crystal, case, functional, remark, result
formation of CH2* and O* from HCHO* on the Ru(0001) slab with EtCp preadsorbed at a surface density of 1.9 nm⁻², surface cell area 1.59 nm², RPBE//rev-vdW-DF2, -, "barrier height from the adsorbed reactant to the transition state 1.29 eV; E_a of the reverse step, with the products adsorbed apart as the reference 1.75 eV"
the reaction Mo(PF2)(PF3)2* → Mo(PF3)2* + PF2* on Mo(110), -, r2SCAN+rVV10//rev-vdW-DF2, the same calculation in rev-vdW-DF2 missed its lab check, barrier height from the adsorbed reactant to the transition state 0.52 eV
HCOO(ads) → CO2(ads) + H(ads) on Ir(111) at a F precoverage of 13.6 nm⁻², surface cell area 1.03 nm², optB88-vdW//rev-vdW-DF2, "the same calculation in rev-vdW-DF2 missed its lab check on clean surfaces' barriers; the barrier may be too high, as the path starts above the reactants' lowest state; the saddle is mainly another motion than the bond's breaking", "barrier height from the adsorbed reactant to the transition state 2.00 eV; E_a of the reverse step, with the products adsorbed apart as the reference 1.69 eV"
*CH2CH → *C2H2 + *H over Rh(111), -, optB88-vdW//rev-vdW-DF2, the same calculation in rev-vdW-DF2 missed its lab check, barrier height from the adsorbed reactant to the transition state 0.27 eV
CH2CHCHC_ads → CHCHCHC_ads + H_ads on aluminum-terminated Al3Ti(110), -, optB88-vdW//rev-vdW-DF2, the same calculation in rev-vdW-DF2 missed its lab check, barrier height from the adsorbed reactant to the transition state 1.38 eV
SiH2CH3(a) → SiHCH3(a) + H(a) on the Si-terminated (112) face of the tetragonal polymorph of MoSi2, -, RPBE//rev-vdW-DF2, the saddle has no imaginary mode on a rigid slab, barrier height from the adsorbed reactant to the transition state 0.48 eV
reaction Cu(acac)* → Cu* + acac* on Al-terminated θ-CuAl2(001), acac: acetylacetonate, optB88-vdW//rev-vdW-DF2, the same calculation in rev-vdW-DF2 missed its lab check; the surface itself rearranges; the saddle has no imaginary mode on a rigid slab, barrier height from the adsorbed reactant to the transition state 0.32 eV
the reaction CH3N(C)CH2CN(CH)CH3* → CH3N(C)CH2CNCH3* + CH* on Ni(111), -, optB88-vdW//rev-vdW-DF2, the same calculation in rev-vdW-DF2 missed its lab check, barrier height from the adsorbed reactant to the transition state 0.42 eV
CH3OH* dissociation into CH3* and OH* on the Ni/Si-terminated NiSi(111) surface, -, optB88-vdW//rev-vdW-DF2, the same calculation in rev-vdW-DF2 missed its lab check, barrier height from the adsorbed reactant to the transition state 0.78 eV; transition-state energy referenced to the vapour-phase reactant -0.05 eV